DFT results

With r2SCAN meta-GGA, we obtain for NiPt (space group Amm2) (+1% uniaxial strain along [001]) a reflectivity at 589 nm of 67.83 %, an optical constant n at 589 nm of 2.572, an optical constant k at λ = 589 nm of 4.384, an optical constant n at 193 nm of 1.293 and an optical constant k at λ = 193 nm of 1.615.